At the DFT (r2SCAN) level, an O atom (bonded to 1 Ga and 3 Zn at 1.86 to 2.08 Å) in amorphous In-Ga-Zn oxide (In:Ga:Zn = 2:1:3) (defect-free, quenched sample 5) (remark: such values missed their lab check; a learned potential made the glass) shows a ¹⁷O QCC (C_Q) of -2.41 MHz and an asymmetry parameter η of the electric field gradient tensor of 0.67.
At the DFT (r2SCAN) level, an O atom (bonded to 1 Ga and 3 Zn; to 1 Ga and 2 Zn without the defect; 3.74 Å from the defect) at interstitial H (charge +1; as a hydroxyl; nearest metals Ga at 2.4 Å, Zn at 2.5 Å, Zn at 2.6 Å, Zn at 2.8 Å and Ga at 2.9 Å) in a-Ga-Zn-O (cation ratio Ga:Zn = 1:2) (remark: such values missed their lab check; a learned potential made the glass; includes a lasting rearrangement of the glass) shows a ¹⁷O QCC (C_Q) of -2.89 MHz and an asymmetry parameter η of the electric field gradient tensor of 0.52.
At the hybrid DFT (HSE06) level, the vacancy-Mg pair (V<sub>N</sub>–Mg<sub>B</sub>) in c-BN (charge -1, spin 1/2, about Cs symmetry, nucleus: B with 3 N at 1.52 to 1.61 Å, 2.75 Å from the atom with the most spin, mean of 2 alike) shows a ¹¹B quadrupolar coupling constant C<sub>Q</sub> of -0.74 MHz, a η<sub>Q</sub> of 0.30, a spin-up minus spin-down electron count in the atom's Voronoi cell of 0.080 electrons, a s-projected spin magnetization within the atom's PAW sphere of 0.010 electrons and a spin-up minus spin-down p occupation in the atom's PAW sphere of 0.035 electrons.
At the rev-vdW-DF2 level, CH3CHOH adsorbed on Ru(0001) precovered with 1.3 dmbd per nm² (1.59 nm² cell, dmbd: 2,3-dimethylbutadiene) (remark: this method missed its lab check on clean surfaces; the clean surface's cell may differ in width) shows a change in adsorption energy relative to the clean surface (positive = weaker binding) of 0.15 eV.
According to DD-RSH-CAM, Sc on the Mg site (Sc<sub>Mg</sub>) in MgAl<sub>2</sub>O<sub>4</sub> spinel (remark: a further charge may be stable; this method missed its lab check) has a highest thermodynamically stable charge state of 1 e and a minimum stable charge state of 0.00 e.
At the PBEsol on HSE06 geometries level, the Sn-Sc pair (Sn<sub>Hf</sub>–Sc<sub>Hf</sub>) in m-HfO<sub>2</sub> (charge 0, spin 1/2, about C1 symmetry, nucleus: Sc with 7 O at 2.05 to 2.34 Å, part of the defect, 2.19 Å from the atom with the most spin) (remark: transition-metal guests' couplings missed their lab check) shows an a<sub>iso</sub>(⁴⁵Sc) of -8.31 MHz and a (A<sub>∥</sub> − a<sub>iso</sub>)/2 for the ⁴⁵Sc nucleus of -0.24 MHz.
According to PBE0-D3(BJ)/SMD//B3LYP-D4, the aqueous-phase hydrolysis of the Sn-O linkage by H<sub>3</sub>O⁺ in the Sn(OH)<sub>3</sub>-OSn(OH)<sub>3</sub> cluster representing SnO<sub>2</sub> (microsolvated by 3 additional H2O, c(etchant) = 1 mol/L, bond hydrolysis) (remark: this method missed its lab check; the metal has fewer neighbors than in many solids, so may react far more easily than its film; the metal may hold too few waters; ωB97M-V's barriers on metals are below measured ones; forms with a further bridge, which can be much lower, were left out) has a Gibbs free energy barrier at 25 °C (largest rise from the reactants or any preceding minimum) of 40.8 kJ mol⁻¹ and a log10 of the Eyring rate constant per bond (s⁻¹) at 25 °C and 1 M etchant of 5.6.
At the r2SCAN+rVV10 level, the band of the symmetric C-H stretch of CH3 bonded to Si (3 modes per cell) at the reacting site before the step O-SiMe3* + AlMe3 → O-AlMe2* + SiMe4 (earlier: SiMe3(NMe2) binds at O-H and loses NMe2 as HNMe2) on SiO<sub>2</sub>(101) (α-cristobalite, 4.9 single silanols/nm²) (1.6 nm² surface cell) shows an average length of the bonds undergoing the stretching vibration of 1.095 Å and a Cartesian interatomic force constant along the bond of 30.0 eV/Å².
According to optB88-vdW on rev-vdW-DF2 geometries, an ordered monolayer of the phosphonic acid C18H39O3P (R-PO(OH)2 → RPO3H* + ½ H2, R = octadecyl) on clean Ti(0001) (3.85 molecules/nm², 2 per cell) (remark: not checked against measurements; r2SCAN+rVV10's magnetism here may be an artefact; a packing that reacted further is lower, so the layer may not last; without spin, though the layer may be magnetic) has an average reaction energy per adsorbate (uncoated surface and gas as reference, negative = favourable) of -5.80 eV.
At the RPBE on r2SCAN+rVV10 geometries level, an MFM capacitor at V = 0 (film: Pca21 HfO<sub>2</sub> (001), both electrodes: Ti (0001)) (film thickness: 8 cation planes, electrodes: hcp Ti strained to the film, interfaces: abrupt, single domain, P reference: cubic fluorite) (remark: the same calculation in r2SCAN+rVV10 missed its lab check; includes any change in the interface's bonding) shows a change in electron Schottky barrier height on polarization reversal (P away from minus toward the electrode) of 0.24 eV.
At the binary-encounter-Bethe (BEB) theory on G0W0 levels//ωB97X-D3(BJ) level, gaseous V(NtBu)F3 (name: (tert-butylimido)trifluorovanadium) (remark: not checked against measurements) shows a Maxwell-averaged electron ionisation rate coefficient ⟨σv⟩ at T<sub>e</sub> = 2 eV of 1.7e-16 m³/s, a Maxwell-averaged electron ionisation rate coefficient ⟨σv⟩ at T<sub>e</sub> = 3 eV of 1.9e-15 m³/s, a Maxwell-averaged electron ionisation rate coefficient ⟨σv⟩ at T<sub>e</sub> = 5 eV of 1.7e-14 m³/s and a Maxwell-averaged electron ionisation rate coefficient ⟨σv⟩ at T<sub>e</sub> = 10 eV of 1.1e-13 m³/s.
According to ωB97M-V/SMD//B3LYP-D4, the second transition state in the aqueous cleavage of the Si-N bond of SiCl(OH)2-NHSiH3 (a cluster model of nitride with leftover Cl) by HF with HCl (3 further explicit waters, etchant at 1 mol/L, its parts already together, associative path; at this point: Si-N breaks) has a Wiberg bond index (WBI) for the Si-N bond to the departing group of 0.17, an IAO charge on the central Si atom of 1.79 e and a leaving N atom charge (IAO) of -1.00 e.
According to DD-PBE0 on HSE06 geometries, the Zr-Zr pair (Zr<sub>Al</sub>–Zr<sub>Al</sub>) in α-Al<sub>2</sub>O<sub>3</sub> (charge -1, spin 1/2, about Ci symmetry, nucleus: Al with 6 O at 1.74 to 2.05 Å, 3.33 Å from the atom with the most spin, mean of 2 alike) has a ²⁷Al quadrupolar coupling constant of -10.3 MHz and a spin-up minus spin-down electron count in the atom's Voronoi cell of 0.003 electrons.
According to DD-RSH-CAM, Bi on the Cd site (Bi<sub>Cd</sub>) in wurtzite CdSe in No. 186 (remark: spin-orbit coupling matters here, and is left out; not converged with the cell's size; a charge may not be stable) has a charge-state transition level (2+/+) referenced to the VBM of 0.10 eV and a charge-state transition level (2+/+) under the CBM of 2.00 eV.
At the r2SCAN+rVV10 level, the ligand transfer F* + Zn(acac)2 → acac* + ZnF(acac), which hands acac to the added Al atom (originally bonded to 5 F) on (01-12) face of α-AlF<sub>3</sub> after addition of one AlF<sub>3</sub> formula unit (1.92 nm² supercell) (remark: the saddle covers only part of the step) shows a zero-point correction to the activation barrier from the adsorbed state of -0.02 eV and a ΔZPE of the transition state relative to the separated reactants of -0.02 eV.
According to r2SCAN with a full core hole, an O atom (neighbours Ga at 1.85 Å (which has 4 O), Ga at 1.90 Å (5 O), In at 2.10 Å (6 O); 2.37 Å from the defect) at an O vacancy (charge +2; the missing O was bonded to 1 In and 2 Ga; nearest metals In at 2.3 Å, Ga at 2.5 Å, Ga at 2.9 Å, Ga at 3.1 Å and Ga at 3.3 Å) in a-In-Ga-O (cation ratio In:Ga = 1:5) (spectrum broadened by 1 eV, photon energies calibrated using the experimental ZnO peak) (remark: such values missed their lab check; a learned potential made the glass; includes a lasting rearrangement of the glass) has a photon energy of the 5th of 5 absorption maxima at the oxygen K edge of 543.2 eV.
According to DD-PBE0 on HSE06 geometries, vanadium on the Si site next to S on the C site in 4H-SiC in No. 186 (4H polytype, charge +1, spin 1, on the quasi-cubic site of C and the quasi-cubic site of Si, about C3v symmetry, nucleus: Si with 4 C at 1.85 to 1.93 Å, 2.71 Å from the atom with the most spin, mean of 3 alike) (remark: the isotropic part lacks core polarization) has a ²⁹Si isotropic hf coupling (A<sub>xx</sub> + A<sub>yy</sub> + A<sub>zz</sub>)/3 of -18.6 MHz and an anisotropic ²⁹Si hyperfine constant b (A∥ = a + 2b) of -0.84 MHz.
According to TASK on r2SCAN geometries, rutile GeO<sub>2</sub> (P42/mnm) with H at 1.04% of the O positions and a dopant density of 7.5 × 10²⁰ /cm³ (periodic dopants in charge state q = 0, undoped lattice parameters from r2SCAN, w/o SOC) (remark: not checked against measurements; the Fermi level is uncertain) has a Fermi level position with respect to the conduction band edge (E<sub>F</sub> − E<sub>c</sub>) of 0.595 eV.
At the PBEsol ΔSCF on HSE06 geometries level, a Hf atom (bonded to 6 O at 2.03 to 2.58 Å and 1 N at 2.14 Å; bonded to the added N; 0.8 Å into the orthorhombic Hf0.5Zr0.5O2 from the interface) at an O vacancy with added N (charge +1; 0.6 Å into the orthorhombic Hf0.5Zr0.5O2 from the interface) in a stack of orthorhombic Hf0.5Zr0.5O2(100) on amorphous SiO2 (remark: atoms' shifts narrowly missed their lab check; one small model of the interface; the alloy is an ordered stand-in; includes a wider rearrangement of the stack; the frozen core made Hf's shifts 21% too large in test molecules) shows a defect-induced shift in the Hf 4f binding energy of the same atom of -0.04 eV, an initial-state part of the defect-induced Hf 4f BE shift (same atom, with vs. without the defect) of 0.11 eV and a final-state (screening) contribution to the Hf 4f binding energy shift relative to the same atom in the defect-free structure of -0.15 eV.
According to G0W0@ωB97X-D3(BJ)//ωB97X-D3(BJ), gaseous Sb(NEtMe)2(OH) (name: bis(ethylmethylamido)(hydroxo)antimony) (remark: not checked against measurements) has a binding energy of occupied level 20, counted from the highest, with levels of like energy grouped of 27.4 eV and a binding energy of occupied level 21, counted from the highest, with levels of like energy grouped of 29.9 eV.
According to ωB97X-V, the transition state of the gas-phase protolysis Ni(dmap)2 + CH3OH → Ni(CH3O)(dmap) + Hdmap (triplet path; Hdmap: 1-dimethylamino-2-propanol, dmap: 1-dimethylamino-2-propoxide) has a breaking nickel–oxygen bond distance of 2.09 Å, a MBO(Ni–O) for the breaking bond of 0.74, a breaking hydrogen–oxygen bond distance of 1.20 Å, a MBO(H–O) for the breaking bond of 0.50, a r_Ni–O (forming bond) of 2.06 Å and a Ni–O Mayer bond order (forming bond) of 0.39.
According to HSE06 on r2SCAN geometries, an O atom (bonded to 2 In, 1 Ga and 1 Zn; to 3 In and 1 Zn without the defect; 3.80 Å from the defect) at an O vacancy with one H 3.5 Å away (charge -1; as H on metal; the missing O was bonded to 3 In and 1 Zn; the metals nearest to the vacant site are Zn at 1.5 Å, Zn at 1.7 Å, Zn at 1.8 Å, Zn at 2.4 Å and Zn at 3.2 Å) in am-InGaZnO<sub>4</sub> (remark: such values missed their lab check; a learned potential made the glass; metals trap two of the electrons, and in HSE06 such forms are almost never as stable as charge +1; includes a lasting rearrangement of the glass) has a ¹⁷O QCC (C_Q) of 2.55 MHz.
According to ωB97M-V/SMD//B3LYP-D4, the aqueous cleavage of the Ge-O bond of Ge(GeH3)3-OH (a cluster model of germanium) by OH⁻ (plus 3 explicit H2O, etchant conc. 1 M, proceeding associatively) (remark: this method missed its lab check; rough, as its top isn't a saddle) has an in vacuo electronic energy contribution to the free energy of activation at 25 °C of -56.2 kJ mol⁻¹, a continuum solvation contribution to ΔG‡ at 25 °C of 27.3 kJ mol⁻¹, a zero-point energy contribution to the Gibbs free energy of activation at 25 °C of 8.8 kJ mol⁻¹, a finite-temperature enthalpy correction to the Gibbs free energy barrier (without ZPVE) at 25 °C of -1.6 kJ mol⁻¹ and an entropy term (-TΔS) of the free energy barrier at 25 °C of 58.2 kJ mol⁻¹.
According to ωB97M-V/C-PCM//B3LYP-D4, the aqueous oxidation of the Ge-Si bond of Ge(SiH3)2(OH)-SiH3 (a cluster model of SiGe) by H2O2 (3 further explicit waters, etchant at 1 mol/L, multistep oxidation) (remark: this method missed its lab check; no saddle was found, so a constrained structure stands in for it) has a Gibbs free energy of TS3 (Ge-Si bond cleavage) relative to the separated reactants at 25 °C of 53.2 kJ mol⁻¹.